r²SCAN gives an In atom (bonded to 4 O; to 5 O without the defect; 2.42 Å from the defect) at an O vacancy (charge +2; the missing O was bonded to 1 In, 1 Ga and 1 Zn; nearest metals In at 2.4 Å, Zn at 2.5 Å, Ga at 3.0 Å, Ga at 3.4 Å and Zn at 3.8 Å) in InGaZnO4 in a low-density amorphous state at 4.75 g/cm³ (remark: such values missed their lab check, which had only other elements; a learned potential made the glass; includes a lasting rearrangement of the glass) a C_Q(¹¹⁵In) of 391 MHz and an asymmetry parameter η of the electric field gradient tensor of 0.27.